First-principles data

PBE predicts that LuMn4Al8 [I4/mmm] has a D(E) averaged from about 0.4 eV below to about 0.4 eV above E$_{F}$ of 0.664 states/eV per atom.

PBE predicts that NaYIr$_{5}$Ag$_{5}$ [#35] (at 12 GPa) has a D(E) averaged from about 0.4 eV below to about 0.4 eV above E$_{F}$ of 0.607 states/eV per atom.

r²SCAN+rVV10 gives Sc$_{2}$AlB$_{3}$N$_{6}$ [#156] a D(E) averaged from about 0.4 eV below to about 0.4 eV above E$_{F}$ of 0.319 states/eV per atom.

LAK predicts that AuAg$_{12}$In$_{3}$ [#47] (-0.8% uniaxial strain along [010]) has a D(E) averaged from about 0.4 eV below to about 0.4 eV above E$_{F}$ of 0.279 states/eV per atom.

PBEsol predicts that Li$_{4}$MoFe$_{3}$P$_{4}$ [#38] has a D(E) averaged from about 0.4 eV below to about 0.4 eV above E$_{F}$ of 0.527 states/eV per atom, a spin polarisation of the electronic states near the Fermi level of -30.33 % and a max. atomic spin moment m$_{s}$ of 1.278 μ_B.

r²SCAN+D3(BJ) predicts that Nb$_{4}$S$_{5}$Se$_{3}$ [#156] (remark: doubtful) has a D(E) averaged from about 0.4 eV below to about 0.4 eV above E$_{F}$ of 0.673 states/eV per atom.

PBEsol gives Sr$_{10}$Ge$_{3}$Si$_{3}$ [#22] (+3% biaxial strain in the (100) plane, other dimensions held) (remark: doubtful) a D(E) averaged from about 0.4 eV below to about 0.4 eV above E$_{F}$ of 0.476 states/eV per atom.

PBEsol predicts that HfRu2VO8 [P-4m2] has a D(E) averaged from about 0.4 eV below to about 0.4 eV above E$_{F}$ of 0.703 states/eV per atom.